First-principles data

At the MACE-MPA-0 (machine-learned potential) level, monoclinic ordered Ta₀.₂₅Nb₀.₇₅S₂ in C2/m, no. 12 (remark: doubtful: it includes the strain energy of another functional's geometry) shows a ΔE_f of -0.99 eV atom⁻¹.

According to RPA@r2SCAN, Zr4CN3 in Pm-3m has a ΔE_f of -1.66 eV atom⁻¹.